CuAl2O4 [Fd-3m], Be substituting for Cu, 1 in 4
functional: PBEsol+DMFT
maximum long-time d-shell magnetic moment in the paramagnetic phase: 0.955 μB
maximum instantaneous local moment of a d shell: 0.979 μB

Mo<sub>5</sub>Cr<sub>3</sub>N<sub>8</sub> [No. 25]
functional: PBEsol+DMFT
maximum long-time d-shell magnetic moment in the paramagnetic phase: 0.531 μB
maximum instantaneous local moment of a d shell: 1.952 μB

Ba<sub>2</sub>TiMnSe<sub>6</sub>, (10-10) slab, approximately 12 Å thick, with S on the outermost Se sites
functional: PBEsol+DMFT
maximum long-time d-shell magnetic moment in the paramagnetic phase: 2.988 μB
maximum instantaneous local moment of a d shell: 3.251 μB

Co<sub>3</sub>CuAl<sub>3</sub> [No. 8]
functional: PBEsol+DMFT
maximum long-time d-shell magnetic moment in the paramagnetic phase: 1.059 μB
maximum instantaneous local moment of a d shell: 1.683 μB
ratio of the quasiparticle effective mass to the band mass: 2.339

Na<sub>2</sub>FeBr<sub>4</sub> [No. 65]
functional: PBEsol+DMFT
maximum long-time d-shell magnetic moment in the paramagnetic phase: 3.889 μB
maximum instantaneous local moment of a d shell: 3.904 μB

CaYRh<sub>4</sub>Sn<sub>2</sub> [No. 187]
functional: PBEsol+DMFT
maximum long-time d-shell magnetic moment in the paramagnetic phase: 0.053 μB
maximum instantaneous local moment of a d shell: 1.139 μB
ratio of the quasiparticle effective mass to the band mass: 1.085

TaVPt<sub>6</sub> [No. 123]
functional: PBEsol+DMFT
maximum long-time d-shell magnetic moment in the paramagnetic phase: 2.229 μB
maximum instantaneous local moment of a d shell: 2.651 μB

TaMo2ReSe8 [Pmm2], Sb replacing Mo (Sb_Mo) (site 2 of 2), 1/4 substitution
functional: PBEsol+DMFT
maximum long-time d-shell magnetic moment in the paramagnetic phase: 0.185 μB
maximum instantaneous local moment of a d shell: 1.780 μB

MgMnP [P4/nmm]
functional: PBEsol+DMFT
maximum long-time d-shell magnetic moment in the paramagnetic phase: 2.383 μB
maximum instantaneous local moment of a d shell: 2.850 μB

Fe<sub>2</sub>RhAu [No. 123], V<sub>Au</sub><sup>0</sup> defect, supercell of 32 atoms
functional: PBEsol+DMFT
maximum long-time d-shell magnetic moment in the paramagnetic phase: 2.632 μB
maximum instantaneous local moment of a d shell: 2.837 μB

Gd2CoAl4Ge2 [I4/mmm]
functional: PBEsol+DMFT
maximum long-time d-shell magnetic moment in the paramagnetic phase: 0.041 μB
maximum instantaneous local moment of a d shell: 1.297 μB
ratio of the quasiparticle effective mass to the band mass: 1.048

1T-VS<sub>2</sub>, Sb<sub>S</sub> defect, 1 of 18 replaced
functional: PBEsol+DMFT
maximum long-time d-shell magnetic moment in the paramagnetic phase: 0.728 μB
maximum instantaneous local moment of a d shell: 1.932 μB